Calculated properties

| Compound | Space group | Method | Result | lab value |
|---|---|---|---|---|
| AgO3V | R-3, no. 148 | r2SCAN | energy above the convex hull 24 meV/atom; cohesive energy per atom 5.04 eV atom⁻¹; theoretical density 5.79 g cm⁻³ | AgO3V (orthorhombic): density 5200 kg/m³ |
| AlB6Ba7O18 | R-3, no. 148 | r2SCAN | barium 5d density of states at the Fermi energy per eV per barium atom 0.048; aluminum 3p density of states at the Fermi energy per eV per aluminum atom 0.007; boron 2p density of states at the Fermi energy per eV per boron atom 0.004; oxygen 2p density of states at the Fermi energy per eV per oxygen atom 0.62 | - |
| GaNi7 | Fm-3m, no. 225 | r2SCAN | bare intraband plasma frequency ħω_p 5.10 eV; −Re(ε)/Im(ε) at a wavelength of 633 nm 0.57; solar absorptance αs (opaque) 29 %; T_vis of a 10 nm film 24 %; average interband dielectric loss factor ε″ over the 800–2500 nm band 54 | - |
| Ag2In3La3Pd | P-62m, no. 189 | r2SCAN | principal EFG component Vzz at the La site 6.08 ×10²¹ V/m²; η of the EFG at La 0.04; La quadrupolar coupling constant CQ (absolute value) 30.3 MHz; highest zero-field quadrupole resonance frequency of the La nuclei 6.48 MHz; principal EFG component Vzz at the Pd site -2.89 ×10²¹ V/m²; η of the EFG at Pd 0.00 | - |
| F8InPaTl2 | I-4m2, no. 119 | r2SCAN | electron DOS effective mass 31 m_0; effective density of states in the conduction band at 300 K 4.4e+21 cm⁻³; energy separation between the two lowest conduction bands 0.00 eV; mh 5.4 m_0; hole DOS mass mdh 6.5 m_0; valence band effective density of states Nv at 300 K 4.2e+20 cm⁻³ | - |
| As2CsGaRb2 | Ibam, no. 72 | HSE06 | computed smallest direct band-gap energy Eg,dir 1.00 eV; computed band gap with SOC 1.00 eV | - |
| eta carbide (CFe2) | - | r2SCAN | density of electronic states at εF 0.53 per eV per atom | - |
| Cs2Sc2NpTe6 | C2/m | r2SCAN+rVV10 shifted to the HSE06 gap | computed absorption onset relative to the band gap 0.19 eV; threshold energy for direct absorption of 10 per micrometer 1.86 eV; direct optical absorption coefficient α at λ = 589 nm 10 per μm; theoretical maximum power conversion efficiency of a 0.5 μm thick solar cell from direct absorption 26.0 % | - |
| Ba3CaFe2O9 | P63/mmc, no. 194 | r2SCAN+U | total magnetic moment per atom 0.0 μB per atom | - |
| InNb4S8 | F-43m, no. 216 | r2SCAN | density of electronic states at εF 0.54 per eV per atom | - |
| AlGa4Pd3Y2 | P-4m2, no. 115 | r2SCAN | colour parameter L* 79; CIE 1976 a* coordinate 6; CIELAB b* 14; chroma C* 15 | - |
| AgBr6K2Mn | C2/m, no. 12 | r2SCAN+U+rVV10 | Ag local moment -0.18 μ_B; Mn local moment 4.28 μ_B | - |